Computed values

* Mo₂SeS₃ (P6̄m2, no. 187): r²SCAN+rVV10 formation energy -0.92 eV per atom
* ErSb24As7S48 (Cm): r²SCAN+rVV10 formation energy -0.34 eV per atom
* MgNiGa₄ (Cmcm, no. 63): r²SCAN formation energy -0.22 eV per atom
* Mn3Al2Ge (P4/mmm): r²SCAN formation energy -0.21 eV per atom
* Mg₈Cd₁₅SnS₂₄ (P1, no. 1): r²SCANh formation energy -1.09 eV per atom
* Ti3SiN (Cmcm): r²SCAN+rVV10 formation energy -1.33 eV per atom
* GdThTe₆ (Amm2, no. 38): r²SCAN+rVV10 formation energy -1.11 eV per atom
* Bi₈Ge₇TcTe₂₀ (P1, no. 1): r²SCAN+rVV10 formation energy -0.12 eV per atom
* InGaGeS (I212121): r²SCAN formation energy -0.35 eV per atom
* BiMoO₄ (Pnna, no. 52): r²SCAN formation energy -1.78 eV per atom
* Bi8CoV7O32 (P1): r²SCAN formation energy -1.96 eV per atom
* BaRe₂O₈ (P3̄m1, no. 164): r²SCAN formation energy -2.17 eV per atom
* CrRh₂Te₄ (C2/m, no. 12): r²SCAN formation energy -0.43 eV per atom
* NaZnAs (P4/nmm, no. 129): r²SCAN formation energy -0.54 eV per atom
* Bi₂WO₄(TeO₃)₂ (C2/c, no. 15): r²SCAN+rVV10 formation energy -1.60 eV per atom
* AgIn₂SbTe₂ (I4̄m2, no. 119): HSE formation energy -0.34 eV per atom
* ZnGeO3 (Pnma): r²SCAN formation energy -1.67 eV per atom
* orthorhombic La₂TiO₅: r²SCAN formation energy -3.68 eV per atom
* PbZrO₄ (P2/c, no. 13): r²SCAN+rVV10 formation energy -2.38 eV per atom
* NaCl-type GaN: r²SCAN+rVV10 formation energy -0.25 eV per atom [measured: GaN (P63mc): formation enthalpy = -37.7 kcal/mol (standard heat of formation extracted from N2 equilibrium pressure curve, equilibrium N2 pressure)]
* TiV3C4 (Pm-3m), no spin: r²SCAN formation energy -0.63 eV per atom
* Mg₂CoGa₃ (P6₃/mmc, no. 194): r²SCAN formation energy -0.16 eV per atom
* zircon LuVO₄: r²SCAN formation energy -3.25 eV per atom
* Sr3Zr2O7 (I4/mmm): HSE formation energy -3.28 eV per atom